DFT results

The (110) surface of TaCo2Al (Fm-3m) (8.3 Å film) was studied in DFT-r2SCAN, where its work function equals 4.64 eV.
Within DFT-r2SCAN, the (100) KLiCrO4 surface (I-4) (d_slab = 13.8 Å) is found to have an ionisation energy of 6.87 eV.
CrRhNi2 (P4/mmm) was studied in PBEsol+DMFT, where its largest lasting magnetic moment of any d shell in the paramagnetic regime equals 1.959 μB and its largest instantaneous d-shell moment m_inst equals 2.768 μB.
A Sr-for-Na substitution in ordered CsNa0.5Li1.5As (Pm) (1-in-4 replacement) was studied in DFT-PBEsol (remark: doubtful), where its total spin magnetic moment of the cell equals 0.500 μB and its largest atomic spin magnetic moment equals 0.033 μB.
VNi6Ge6 (P6/mmm) was studied in DFT-r2SCAN, where its unit-cell parameter a equals 5.025 Å, its c-axis lattice parameter equals 7.656 Å, its ρ equals 8.319 g cm⁻³, its average nearest-neighbor distance equals 2.433 Å and its minimum distance between any two atoms equals 2.396 Å.
Within HISS, Pd4Te (P-421c) is found to have a density of states within about 0.2 eV of the Fermi energy of 0.281 states/eV per atom.
Within HSE12s, the (110) HfZr2Ag surface (P4/mmm) (d_slab = 4.4 Å) is found to have a density of states within about 0.2 eV of the Fermi energy of 0.951 states/eV per atom.
Within DFT-r2SCAN, orthorhombic YbF3 is found to have a calculated energy gap of 0.00 eV.
ordered KHfBr2.5Cl0.5 (Amm2) was studied in DFT-r2SCAN, where its average nearest-neighbor distance around Br (CN = 2) equals 2.772 Å.
Within DFT-HSE06, a neutral Sn vacancy in SnGe5C2 (P1) (32-atom cell) is found to have a density of states within about 0.4 eV of the Fermi energy of 0.122 states/eV per atom.
A Ga-for-Al substitution in Heusler TiCo2Al (Fm-3m) (1-in-8 replacement) was studied in DFT-r2SCAN, where its density of states within about 0.4 eV of the Fermi energy equals 0.357 states/eV per atom, its spin polarization near the Fermi level equals 80.87 %, its total spin magnetic moment of the cell equals 8 μB and its largest atomic spin magnetic moment equals 0.828 μB.
Within DFT-r2SCAN, a Ge-for-Si substitution (next to 5 Si, 4 V and 1 W) in TaV2W2Si10 (I4/mmm) (5% Ge doping) is found to have a density of states within about 0.4 eV of the Fermi energy of 0.269 states/eV per atom.
Co4In3Sn4Pb (Amm2) was studied in vdW-DF-cx (remark: doubtful: it includes the strain energy of another functional's geometry), where its E_form equals 0.03 eV per atom.
Within DFT-HSE06, the (010) CaZrO3 surface (Cmcm) (d_slab = 10.3 Å) is found to have an average nearest-neighbor distance of 2.105 Å, an extent of the slab's atomic coordinates along the surface normal of 9.307 Å and a minimum distance between any two atoms of 2.030 Å.
Within rev-vdW-DF2, Tl3Cu3Ta2S8 (P1) is found to have a calculated max. energy gap near E_F of 1.878 eV and a calculated ε(lowest unoccupied) − ε(highest occupied) of 1.878 eV.
Within DFT-r2SCAN, a neutral Zn interstitial in Sr4Zn3Ge (Pmm2) (32-atom cell) is found to have a density of states within about 0.4 eV of the Fermi energy of 0.652 states/eV per atom.
Within DFT-r2SCAN, a neutral Zn vacancy (site 4 of 6) in Zn8SSe7 (P1) (32-atom cell) (remark: doubtful: the moment doesn't fit the electron count, so bands are partly filled on this k-mesh) is found to have a total spin magnetic moment of the cell of 0.680 μB and a largest atomic spin magnetic moment of 0.166 μB.
Within r²SCAN+SOC, LaCuHf2N4 (Cmcm) is found to have a calculated energy gap of 0.43 eV.
the (11-20) Sc2InSe surface (P63/mmc) (d_slab = 9.1 Å) was studied in r²SCAN+SOC, where its density of states within about 0.2 eV of the Fermi energy equals 0.729 states/eV per atom.
the (110) SrGa2Al surface (Pnma) (d_slab = 9.1 Å) was studied in DFT-r2SCAN, where its work function equals 3.51 eV.
Within rev-vdW-DF2, NbSnTe2SSe (Pm) (remark: doubtful: it includes the strain energy of another functional's geometry) is found to have a mixing enthalpy with respect to Pm NbSnS3Se and Pm NbSnTe3Se of 8.345 meV atom⁻¹.
A Bi-for-Se substitution (site 9 of 9) in Ta4MoSSe9 (Cm) (1-in-27 replacement) was studied in rVV10, where its energy of substitution equals 1.96 eV.
Within DFT-HSE06, a neutral Te-on-Hg antisite defect in ordered Cd0.5Hg0.25Zn0.25Te (P-42m) (32 atoms per supercell) is found to have an average outward relaxation of the first-neighbor shell around the defect of 0.172 Å and a max. displacement of host atoms of 0.272 Å.
The (001) surface of NbRhPt3 (Cmcm) (5.8 Å film) was studied in DFT-HSE06, where its work function equals 4.87 eV.